V_O near the interface of m-HfO$_{2}$ (001) over amorphous SiO$_{2}$, at a depth of 2.0 Å in amorphous SiO$_{2}$ from interface 1; TASK (remark: one site in one model; a metastable level in HSE06; the same calculation in HSE06 missed its lab check); transition level above valence band of monoclinic HfO2 (+2/+1): 3.45 eV
V_O defect in the interface region of a-La$_{2}$O$_{3}$ on a-HfO$_{2}$, 0.5 Å into the amorphous La2O3 from interface 1, total charge +2, reaction: among the atoms of H in the O vacancy + H on a nearby anion, a step that breaks La-O, La-O, La-O, La-O, La-H, Hf-O, Hf-H and O-H and forms La-H, La-O, La-O, La-O, La-H, La-H, O-H, Hf-O and Hf-H; hybrid DFT (HSE06) (remark: one path at one site in one model; a more direct path may be much lower; may include a change elsewhere in the stack; the reactants have a lower arrangement; not checked against measurements); forward barrier: 1.02 eV
thermal ALD cycle Ni(CH$_{2}$CHCH$_{2}$)$_{2}$/purge/1,3-cyclohexadiene/purge for Ni growth on Ni(111), doses: 10 Pa for 2 s then 100 Pa for 10 s, with 5 s purges, chd: 1,3-cyclohexadiene; a mean-field microkinetic model on r²SCAN+rVV10//rev-vdW-DF2 (worse than guessing on published processes) (remark: this model missed its lab check; the model has no sink for the precursor's carbon, so any that stays limits growth); lowest temperature of the ALD window (scanned from 50 to 400 °C): 50 °C
monoclinic HfO$_{2}$ (P2$_{1}$/c), Ir$_{Hf}$ defect, charge -2, spin 1/2, about C1 symmetry, nucleus: O with 1 Ir at 1.93 Å and 2 Hf at 2.01 to 2.12 Å, 1.93 Å from the atom with the most spin; DD-PBE0 on HSE06 geometries (remark: this charge is never the stable one); isotropic ¹⁷O hyperfine coupling a: -3.29 MHz; axial ¹⁷O hyperfine coupling b (A∥ = a + 2b): -15.3 MHz; quadrupole coupling eQVzz/h of ¹⁷O: -3.46 MHz; net spin on the atom (in its Voronoi cell): 0.093 electrons
Ir(MeCp)(cod) adsorbed on Ir(211) precovered with 7.7 CO per nm², 1.82 nm² cell, cod: 1,5-cyclooctadiene; optB88-vdW//rev-vdW-DF2 (remark: the same calculation in rev-vdW-DF2 missed its lab check on clean surfaces; an adsorbate's ring lies on the surface, and has nearly left its metal; it binds differently on the clean surface); change in adsorption energy from the clean surface (positive if weaker): 2.84 eV
amorphous-phase GeSe$_{2}$, reaction Se-Se + H2 → Se-H + H-Se of one molecule with one Se-Se bond, at one 2.31 Å bond picked for a low transition state and for a low product, with the attacked Se bonded to 1 Se and 1 Ge, and the leaving Se to 1 Se and 1 Ge at an angle of 100° to the bond; rev-vdW-DF2 on r²SCAN+rVV10 geometries (remark: the same calculation in r2SCAN+rVV10 missed its lab check on reaction energies; a learned potential made the glass); reaction energy (from the free gas and the empty glass, negative if favourable): -0.10 eV
amorphous oxide of In and Zn in the atomic ratio 1:5, O atom (bonded to 1 In and 3 Zn; to 1 In and 4 Zn without the defect; 2.29 Å from the defect) at an O vacancy (charge +2; the missing O was bonded to 4 Zn; nearest metals Zn at 1.9 Å, Zn at 1.9 Å, Zn at 2.1 Å, Zn at 2.3 Å and Zn at 3.4 Å); LAK on r²SCAN geometries (remark: such values missed their lab check; a learned potential made the glass; includes a lasting rearrangement of the glass; the sign means little, as η is near 1); quadrupole coupling C_Q of ¹⁷O: -2.80 MHz
SiF$_{3}$N(CH$_{3}$)$_{2}$(ads) → N(CH$_{3}$)$_{2}$(ads) + SiF$_{3}$(ads) on mixed-terminated (Si/Ti) Ti$_{5}$Si$_{3}$(0001); rev-vdW-DF2 (remark: the program warned about an electronic state); N-Si distance in the transition state (breaking bond): 3.08 Å; magnitude of the transition state's imaginary frequency (rigid slab): 74 cm-1; net Bader charge on the adsorbate in the transition state: -1.29 e; zero-point correction to the forward barrier: -0.05 eV
inward diffusion of F at the Ni/Si-terminated NiSi(010) surface, axes b < a < c, 1.7 F atoms/nm², from its most stable site on the surface to that up to 2.15 Å deep; BEEF-vdW + harmonic transition-state theory on rescaled rev-vdW-DF2 geometries and vibrations (remark: not checked against measurements; rough, as the saddle is mainly a motion of other atoms; the saddle leads to a state with a displaced host atom); log10 of the rate constant in s⁻¹ (200 °C): -29.6; log10 of the rate constant in s⁻¹ (300 °C): -22.2; log10 of the rate constant in s⁻¹ (400 °C): -16.9
aluminum (110) (clean starting surface, added bromine coverage 4.4 nm⁻²), recoil ejection of Br from the surface, kick along the outward normal to the Br atom, which has 1 Br-Al bond to the surface and is outermost, 0.90 nm² cell at 0 K, one trajectory after a recoil of 3.873 eV, the departing fragment being the kicked atoms with any ligands that hung on them, less any that have broken away; r²SCAN molecular dynamics; rise of the departing fragment (at 17.29 fs): 0.51 Å; rise of the departing fragment (at 38.02 fs): 1.04 Å; rise of the departing fragment (at 61.34 fs): 1.53 Å; rise of the departing fragment (at 95.81 fs): 2.04 Å; rise of the departing fragment (at 149.57 fs): 2.52 Å; rise of the departing fragment (at 180.74 fs): 3.02 Å
the reaction Ru(chd)(CO)3* → Ru(cyclo[CH2CHCHCHCHCH])(CO)3* + H* on Al-terminated RuAl(100) precovered with 1.9 CH3CH(CH2)CH3 per nm², 1.61 nm² cell, chd: 1,3-cyclohexadiene; rev-vdW-DF2 (remark: this method missed its lab check on clean surfaces' barriers; any barrier to entering the layer is left out); energy of the transition state relative to the gas-phase reactant: -0.31 eV
hydroxylated (101) face of α-cristobalite SiO$_{2}$ with 4.9 OH nm⁻² present as single silanols, band of the O-H stretch of weakly hydrogen-bonded OH bonded to Si (the higher in wavenumber of 2 such; 4 modes per cell), computational cell 1.6 nm² in area; DFT (PBEsol) (remark: such values missed their lab check in r2SCAN+rVV10); harmonic wavenumber (intensity-weighted mean): 3592 cm-1
In$_{2}$O$_{3}$ with an amorphous structure, O atom (bonded to 3 In; 3.33 Å from the defect) at interstitial H (charge -1; as H on metal; nearest metals In at 1.9 Å, In at 2.8 Å, In at 2.8 Å, In at 3.1 Å and In at 3.5 Å); DFT (r2SCAN) (remark: not checked against measurements; a learned potential made the glass; usually not the lowest form at this charge; without the cell's charged background, about 0.2 eV higher per unit of positive charge; with the core hole its sign may differ); initial-state O 1s binding-energy shift (relative to its element's mean in the defect-free film): 0.25 eV; initial-state O 1s binding-energy shift (relative to the same atom without the defect): 0.04 eV
tetragonal (P42/nmc) HfO2 with Y on 12.5% of the cation sites and W on 6.25% of the cation sites, stress-free, one quasi-random Hf26Y4W2O64 cell; DFT (r2SCAN) (remark: not checked against measurements; the tetragonal cell is distorted, and is tetragonal only on average); shortest edge of the pseudocubic cell: 5.089 Å; middle edge of the pseudocubic cell: 5.123 Å; longest edge of the pseudocubic cell: 5.216 Å
interfacial diffusion of In at the Rh(111)/α-Al$_{2}$O$_{3}$(0001) coincidence interface with Al termination, near-coincidence 3:1 cell, rotated through 30°, Al$_{2}$O$_{3}$ layer under -2.2% and -2.2% in-plane strain; DFT (r2SCAN) (remark: this method missed its lab check; an idealized interface; the cell's two interfaces act on each other across the thin layer); migration barrier of the pair of substitutional In and a vacancy on Rh sites (along [-101]): 1.82 eV; migration barrier of the pair of substitutional In and a vacancy on Rh sites (along [1-21]): 1.82 eV
cubic W (Pm$\bar{3}$n), A15, tension ∥ [110], all other σ$_{ij}$ = 0; DFT (r2SCAN); transverse strain (perpendicular to the load and to [001], at 15% tensile strain): -6.1 %
amorphous Ga-Zn oxide (Ga:Zn = 2:1), O atom (bonded to 2 Ga and 1 Zn; 2.91 Å from the defect) at an O vacancy holding one H (charge -1; as H on metal; the missing O was bonded to 2 Ga and 1 Zn; nearest metals Ga at 1.8 Å, Ga at 1.9 Å, Ga at 3.1 Å, Ga at 3.1 Å and Zn at 3.3 Å); DFT (r2SCAN) (remark: such values missed their lab check; a learned potential made the glass; metals trap two of the electrons); quadrupole coupling C_Q of ¹⁷O: 2.95 MHz; field-gradient asymmetry η: 0.27
aqueous-solution reaction H$_{3}$PO$_{4}$ + Zr(OH)$_{3}$(OZrF$_{2}$(OH)) ⇌ ZrF$_{2}$(OH)(OP(O)(OH)$_{2}$) + Zr(OH)$_{4}$, read left to right, 1 M undissociated species in pure water, implicit solvent only; ωB97M-V/SMD//B3LYP-D4 (remark: checked against only a few measurements); Gibbs energy of reaction at 25 °C: -12.7 kJ/mol; electronic energy of reaction: 4.5 kJ/mol
amorphous oxide of In and Zn in the atomic ratio 5:1, In atom (bonded to 5 O and 1 H; to 6 O without the defect; 2.00 Å from the defect) at an O vacancy holding two H (charge +2; as one H on metal and a hydroxyl; the missing O was bonded to 3 In; nearest metals In at 2.0 Å, In at 2.1 Å, In at 2.3 Å, Zn at 3.4 Å and In at 3.6 Å); DFT (r2SCAN) (remark: not checked against measurements; a learned potential made the glass; without the cell's charged background, about 0.2 eV higher per unit of positive charge; with the core hole its sign may differ); initial-state In 1s binding-energy shift (relative to its element's mean in the defect-free film): 0.39 eV; initial-state In 1s binding-energy shift (relative to the same atom without the defect): 1.03 eV
gaseous Zn(OiPr), name: isopropoxozinc; binary-encounter-Bethe (BEB) theory on G0W0 levels//ωB97X-D3(BJ) (remark: this method missed its lab check); peak total electron-impact ionization cross section: 13.7 Å²
m-ZrO$_{2}$, C$_{O}$ defect, O site surrounded by 3 Zr atoms averaging 2.09 Å away, m$_{tot}$(q = +3) = 1 μB, m$_{tot}$(q = +2) = 2 μB; r²SCAN + one-dimensional multiphonon theory with HSE06 coupling (remark: it has rearranged away from the named sites; one charge is never the lowest (negative U); the spin is unsure; one vibration describes it poorly; the host also self-traps holes; from an extrapolated curve; the repulsion is overstated; such values missed their lab check badly, and real capture can be far faster); direct multiphonon capture cross-section at 300 K (hole capture at charge +2): 3e-22 cm²
amorphous In-Ga oxide (In:Ga = 1:2), H atom (neighbours Ga at 1.75 Å (which has 4 O), In at 1.98 Å (5 O); nearest O at 2.52 and 2.54 Å) at an O vacancy holding two H (charge +2; as one H on metal and a hydroxyl; the missing O was bonded to 1 In and 2 Ga; nearest metals Ga at 1.9 Å, In at 2.2 Å, Ga at 2.5 Å, Ga at 2.8 Å and Ga at 3.6 Å); HSE06 on r²SCAN geometries (remark: such values missed their lab check, which had only other elements; a learned potential made the glass); quadrupole coupling C_Q of ²H: 0.053 MHz; field-gradient asymmetry η: 0.27
an O vacancy near the interface of HfO2 on In-terminated InP(001), 3.3 Å into the amorphous HfO2 from interface 1, the upper cation-terminated (001) face of InP against HfO2, at a site bonded to 4 Hf; hybrid DFT (HSE06) (remark: one site in one model); net spin moment (charge state +2): 0.00 μB; shortest distance across the vacancy, Hf-Hf (charge state +2): 3.19 Å
amorphous oxide of In and Ga in the atomic ratio 3:1, Ga atom (bonded to 4 O; 2.92 Å from the defect) at interstitial H (charge -1; as H on metal; nearest metals In at 1.8 Å, In at 2.0 Å, Ga at 2.9 Å, In at 3.1 Å and In at 3.3 Å); DFT (r2SCAN) (remark: such values missed their lab check; a learned potential made the glass; usually not the lowest form at this charge); quadrupole coupling C_Q of ⁷¹Ga: 27.6 MHz; field-gradient asymmetry η: 0.43
a-InGaZnO$_{4}$ obtained at a quenching rate of 270 K ps⁻¹, Zn atom (with a share of the trapped electrons; neighbours O at 1.98, 2.17 and 2.20 Å; nearest metal In at 2.58 Å; 1.57 Å from the defect) at an O vacancy with one H 3.0 Å away (charge -1; as H on metal; the missing O was bonded to 1 In, 1 Ga and 1 Zn; the metals nearest to the vacant site are Zn at 1.6 Å, In at 2.0 Å, Ga at 2.5 Å, Zn at 3.1 Å and Zn at 3.5 Å); HSE06 ΔSCF on r²SCAN geometries (remark: not checked against measurements; a learned potential made the glass; it may ionize in a larger cell; metals trap two of the electrons, and in HSE06 such forms are almost never as stable as charge +1; includes a lasting rearrangement of the glass; without the cell's charged background, about 0.2 eV higher per unit of positive charge); core-level Zn 2p binding-energy shift (relative to its element's mean in the defect-free film): -0.08 eV
amorphous oxide of In and Ga in the atomic ratio 1:5, In atom (bonded to 6 O; 3.70 Å from the defect) at an O vacancy (charge +2; the missing O was bonded to 3 Ga; nearest metals Ga at 1.9 Å, Ga at 1.9 Å, Ga at 2.0 Å, Ga at 3.5 Å and Ga at 3.6 Å); LAK on r²SCAN geometries (remark: such values missed their lab check, which had only other elements; a learned potential made the glass); quadrupole coupling C_Q of ¹¹⁵In: -158 MHz
wurtzite GaN, Ir$_{Ga}$ defect, charge -1, spin 3/2, about C3v symmetry, nucleus: Ga with 4 N at 1.90 to 1.97 Å, 3.15 Å from the atom with the most spin, mean of 3 alike; hybrid DFT (HSE06) (remark: the isotropic part lacks core polarization); isotropic ⁶⁹Ga hyperfine coupling a: 11.3 MHz; axial ⁶⁹Ga hyperfine coupling b (A∥ = a + 2b): -0.82 MHz
substitutional S on the O site near the interface of amorphous HfO$_{2}$ on monolayer MoS$_{2}$, interface 2, depth 1.4 Å into a-HfO$_{2}$, 4 hafnium neighbors; HISS (remark: one site in one model; shallow levels aren't counted; includes a wider rearrangement of the stack); stable charge with the Fermi level at the VBM of monolayer MoS2: 2 e; stable charge with the Fermi level at the CBM of monolayer MoS2: 0.00 e
amorphous oxide of In and Ga in the atomic ratio 2:1, O atom (bonded to 3 In and 1 Ga; 2.99 Å from the defect) at interstitial H (charge -1; as a hydroxyl; nearest metals In at 2.4 Å, Ga at 2.4 Å, In at 2.6 Å, In at 2.6 Å and In at 3.1 Å); DFT (r2SCAN) (remark: such values missed their lab check; a learned potential made the glass; metals trap two of the electrons, and in HSE06 such forms are almost never as stable as charge +1; includes a lasting rearrangement of the glass); quadrupole coupling C_Q of ¹⁷O: -2.01 MHz; field-gradient asymmetry η: 0.40
gaseous Pt2(CO)2Cl4 in the saturated vapor over solid Pt2(CO)2Cl4, molecular crystal, space group P42/m, Z = 2 in the primitive cell; rev-vdW-DF2 (remark: this method missed its lab check on differences between like compounds; melting and decomposition are ignored; this method overstates metal-organics' vapor pressures, on average over tenfold; this functional's sublimation energies depend on the pseudopotentials); mole fraction (at the temperature where the vapor pressure is 1 Torr): 1
Ga$_{2}$O$_{3}$ with an amorphous structure, Ga atom (neighbours O at 1.82, 1.85, 1.88 and 1.88 Å; nearest metal Ga at 2.90 Å; 3.18 Å from the defect) at an O vacancy with one H 2.5 Å away (charge 0; as H on metal; the missing O was bonded to 3 Ga; the metals nearest to the vacant site are Ga at 1.8 Å, Ga at 1.8 Å, Ga at 2.5 Å, Ga at 3.1 Å and Ga at 3.4 Å); DFT (r2SCAN) (remark: a learned potential made the glass; this form is never the stable one in HSE06); net s spin on the atom (in its PAW sphere): 0.005 electrons; net p spin on the atom (in its PAW sphere): 0.005 electrons; net d spin on the atom (in its PAW sphere): 0.001 electrons
amorphous indium gallium zinc oxide with an atomic ratio of In:Ga:Zn = 4:1:1, In atom (bonded to 5 O; 3.03 Å from the defect) at interstitial H (charge -1; as a hydroxyl; nearest metals Zn at 2.3 Å, In at 2.6 Å, In at 2.6 Å, Zn at 2.9 Å and In at 3.0 Å); LAK on r²SCAN geometries (remark: such values missed their lab check, which had only other elements; a learned potential made the glass; it may ionize in a larger cell; metals trap two of the electrons, and in HSE06 such forms are almost never as stable as charge +1); quadrupole coupling C_Q of ¹¹⁵In: 406 MHz